DFT results

At the PBEsol level, Cd4Co (I4/m) (+2.25% biaxial strain in the (001) plane) shows a cell length a of 7.922 Å, a cell length c of 2.953 Å, a ρ of 9.114 g/cm³, a mean nearest-neighbour distance of 2.647 Å, a d_min(Cd–first shell) of 2.647 Å and a longest Cd–neighbour distance in the first coordination sphere of 2.647 Å.
According to r2SCAN, InZnAuSc (#216) has a cell length a of 6.666 Å, a ρ of 9.465 g/cm³ and a mean nearest-neighbour distance of 2.887 Å.
At the HSE06+D3 level, BrCl (bromine monochloride) (#63) (+0.5% (100) biaxial strain) shows a cell length a of 6.948 Å, a lattice constant b of 4.948 Å, a cell length c of 7.681 Å, a ρ of 2.901 g/cm³, a mean nearest-neighbour distance of 2.373 Å and a d_min(Cl–first shell) of 2.373 Å.
At the r2SCAN level, ZrRaO₃ (#221) shows a cell length a of 4.245 Å, a ρ of 7.928 g/cm³, a mean nearest-neighbour distance of 2.298 Å and a mean Zr–neighbor distance (6 nearest neighbors) of 2.123 Å.
According to r2SCAN, PtSnO₄ (#65) has a cell length a of 6.552 Å, a lattice constant b of 6.610 Å, a cell length c of 3.207 Å, a ρ of 9.033 g/cm³ and a mean nearest-neighbour distance of 2.015 Å.
According to rVV10, InGeCrF₆ (#143) has a cell length a of 5.702 Å, a ρ of 3.985 g/cm³ and a mean nearest-neighbour distance of 2.012 Å.
At the r2SCAN level, SrGaAlTe4 (P4/nbm) shows a cell length a of 8.354 Å, a cell length c of 6.746 Å, a ρ of 4.901 g/cm³, a mean nearest-neighbour distance of 2.765 Å and a mean Te–neighbor distance (2 nearest neighbors) of 2.640 Å.
According to r2SCAN, AlLa₂Si (#26) has a cell length a of 4.162 Å, a lattice constant b of 6.147 Å, a cell length c of 8.627 Å, a ρ of 5.009 g/cm³ and a mean nearest-neighbour distance of 2.906 Å.